First-principles data

[scalar-relativistic LDA] two-atom system of uncharged La and Bi in free space, zero of energy at infinitely separated atoms, lowest electronic state obtained (remark: not checked against measurements; lacks spin-orbit coupling, which matters here): potential energy of interaction with the atoms 2 Å apart = 5.932 eV, potential energy of interaction with the atoms 2.2 Å apart = 0.361 eV, potential energy of interaction with the atoms 2.4 Å apart = -2.504 eV, potential energy of interaction with the atoms 2.6 Å apart = -3.646 eV
[scalar-relativistic Hartree-Fock] two-atom system of uncharged Ca and La in free space, zero of energy at infinitely separated atoms, lowest electronic state obtained (remark: not checked against measurements): potential energy of interaction with the atoms 1.2 Å apart = 90.17 eV, potential energy of interaction with the atoms 1.3 Å apart = 63.94 eV, potential energy of interaction with the atoms 1.4 Å apart = 46.43 eV, potential energy of interaction with the atoms 1.5 Å apart = 34.28 eV, potential energy of interaction with the atoms 1.6 Å apart = 25.29 eV, potential energy of interaction with the atoms 1.8 Å apart = 13.69 eV
[scalar-relativistic r²SCAN] an isolated pair of neutral Pd and Bi atoms, lowest electronic state found, relative to the separate atoms (remark: not checked against measurements): potential energy of interaction with the atoms 0.9 Å apart = 512.3 eV, potential energy of interaction with the atoms 1 Å apart = 325.3 eV, potential energy of interaction with the atoms 1.1 Å apart = 211.1 eV
[scalar-relativistic PBE0] two-atom system of uncharged Ar and Se in free space, zero of energy at infinitely separated atoms, lowest electronic state obtained (remark: not checked against measurements): potential energy of interaction with the atoms 1.1 Å apart = 75.79 eV, potential energy of interaction with the atoms 1.2 Å apart = 49.58 eV, potential energy of interaction with the atoms 1.3 Å apart = 32.33 eV, potential energy of interaction with the atoms 1.4 Å apart = 21.08 eV, potential energy of interaction with the atoms 1.5 Å apart = 13.80 eV, potential energy of interaction with the atoms 1.6 Å apart = 9.091 eV
[scalar-relativistic CCSD(T)] two-atom system of uncharged Sr and Ru in free space, zero of energy at infinitely separated atoms, lowest electronic state obtained (remark: not checked against measurements): potential energy of interaction with the atoms 1.6 Å apart = 8.595 eV, potential energy of interaction with the atoms 1.8 Å apart = 2.077 eV, potential energy of interaction with the atoms 2 Å apart = 0.066 eV
[scalar-relativistic LDA] two-atom system of uncharged Sb and Hf in free space, zero of energy at infinitely separated atoms, lowest electronic state obtained (remark: not checked against measurements): potential energy of interaction with the atoms 0.9 Å apart = 436.0 eV, potential energy of interaction with the atoms 1 Å apart = 276.6 eV
[scalar-relativistic PBE0] two-atom system of uncharged Si and Au in free space, zero of energy at infinitely separated atoms, lowest electronic state obtained (remark: not checked against measurements): potential energy of interaction with the atoms 0.6 Å apart = 883.8 eV, potential energy of interaction with the atoms 0.7 Å apart = 525.6 eV, potential energy of interaction with the atoms 0.8 Å apart = 325.4 eV, potential energy of interaction with the atoms 0.9 Å apart = 203.2 eV, potential energy of interaction with the atoms 1 Å apart = 126.0 eV, potential energy of interaction with the atoms 1.1 Å apart = 78.50 eV
[scalar-relativistic PBE0] two-atom system of uncharged Ar and K in free space, zero of energy at infinitely separated atoms, lowest electronic state obtained (remark: not checked against measurements): potential energy of interaction with the atoms 0.15 Å apart = 11826.8 eV, potential energy of interaction with the atoms 0.2 Å apart = 6797.3 eV, potential energy of interaction with the atoms 0.25 Å apart = 4355.3 eV, potential energy of interaction with the atoms 0.3 Å apart = 2969.9 eV, potential energy of interaction with the atoms 0.35 Å apart = 2044.2 eV, potential energy of interaction with the atoms 0.4 Å apart = 1454.7 eV
[scalar-relativistic Hartree-Fock] two-atom system of uncharged Ge and Pt in free space, zero of energy at infinitely separated atoms, lowest electronic state obtained (remark: not checked against measurements; lacks spin-orbit coupling, which matters here): potential energy of interaction with the atoms 1 Å apart = 197.9 eV, potential energy of interaction with the atoms 1.1 Å apart = 125.1 eV, potential energy of interaction with the atoms 1.2 Å apart = 78.10 eV, potential energy of interaction with the atoms 1.3 Å apart = 48.40 eV, potential energy of interaction with the atoms 1.4 Å apart = 29.37 eV, potential energy of interaction with the atoms 1.5 Å apart = 17.30 eV
[scalar-relativistic MP2] two-atom system of uncharged Cr and In in free space, zero of energy at infinitely separated atoms, lowest electronic state obtained (remark: not checked against measurements; less sure, as one determinant describes the pair poorly): potential energy of interaction with the atoms 1.2 Å apart = 68.03 eV, potential energy of interaction with the atoms 1.3 Å apart = 45.67 eV
[scalar-relativistic ωB97M-V] two-atom system of uncharged Al and Fe in free space, zero of energy at infinitely separated atoms, lowest electronic state obtained (remark: not checked against measurements): potential energy of interaction with the atoms 0.45 Å apart = 927.4 eV, potential energy of interaction with the atoms 0.5 Å apart = 683.8 eV, potential energy of interaction with the atoms 0.6 Å apart = 398.2 eV, potential energy of interaction with the atoms 0.7 Å apart = 246.6 eV, potential energy of interaction with the atoms 0.8 Å apart = 152.7 eV, potential energy of interaction with the atoms 0.9 Å apart = 92.57 eV
[scalar-relativistic LDA] two-atom system of uncharged Sc and Tc in free space, zero of energy at infinitely separated atoms, lowest electronic state obtained (remark: not checked against measurements): potential energy of interaction with the atoms 0.6 Å apart = 881.3 eV, potential energy of interaction with the atoms 0.7 Å apart = 515.9 eV, potential energy of interaction with the atoms 0.8 Å apart = 294.7 eV, potential energy of interaction with the atoms 0.9 Å apart = 169.7 eV, potential energy of interaction with the atoms 1 Å apart = 99.06 eV, potential energy of interaction with the atoms 1.1 Å apart = 57.52 eV
[scalar-relativistic LDA] two-atom system of uncharged Rb and Lu in free space, zero of energy at infinitely separated atoms, lowest electronic state obtained (remark: not checked against measurements): potential energy of interaction with the atoms 2.4 Å apart = 1.249 eV, potential energy of interaction with the atoms 2.6 Å apart = 0.538 eV, potential energy of interaction with the atoms 2.8 Å apart = 0.144 eV, potential energy of interaction with the atoms 3 Å apart = -0.059 eV, potential energy of interaction with the atoms 3.25 Å apart = -0.213 eV
[scalar-relativistic ωB97M-V] two-atom system of uncharged Li and Mo in free space, zero of energy at infinitely separated atoms, lowest electronic state obtained (remark: not checked against measurements): potential energy of interaction with the atoms 1.4 Å apart = 5.716 eV, potential energy of interaction with the atoms 1.5 Å apart = 4.454 eV, potential energy of interaction with the atoms 1.6 Å apart = 3.045 eV, potential energy of interaction with the atoms 1.8 Å apart = 1.130 eV, potential energy of interaction with the atoms 2 Å apart = -0.006 eV, potential energy of interaction with the atoms 2.2 Å apart = -0.651 eV
[scalar-relativistic Hartree-Fock] two-atom system of uncharged Ne and Os in free space, zero of energy at infinitely separated atoms, lowest electronic state obtained (remark: not checked against measurements; lacks spin-orbit coupling, which matters here): potential energy of interaction with the atoms 1.5 Å apart = 10.52 eV, potential energy of interaction with the atoms 1.6 Å apart = 7.062 eV, potential energy of interaction with the atoms 1.8 Å apart = 3.397 eV, potential energy of interaction with the atoms 2 Å apart = 1.813 eV, potential energy of interaction with the atoms 2.2 Å apart = 1.058 eV, potential energy of interaction with the atoms 2.4 Å apart = 0.647 eV
[scalar-relativistic Hartree-Fock] an isolated pair of neutral Sb and Ba atoms, lowest electronic state found, relative to the separate atoms (remark: not checked against measurements): potential energy of interaction with the atoms 2.4 Å apart = 2.488 eV, potential energy of interaction with the atoms 2.6 Å apart = 1.089 eV